Simulation summary

According to r²SCAN, MgGa2Se4 in No. 121 has an average electron effective mass of 0.17 m0.
According to PET-MAD-S 1.6 (machine-learned potential), MgZrZn in No. 129 (+2.4% biaxial strain in the (001) plane) has a volume of 20.0 Å3/atom.
At the MS-PBEl level, Lu2RhNi in No. 123 shows a computed band gap Eg of 0.00 eV.
At the r²SCAN+SOC level, SrAg2Al in R-3m shows a ΔHf of -0.26 eV/atom.